{"formula": "V4O2H7F", "sg": "P1", "xc": "GGA-PBEsol", "remark": "doubtful: the cell and its end members may not have kept one structure", "alloy formation enthalpy from the C2/c parent compounds V2OF4 and V2OH4 [meV per atom]": 233.8}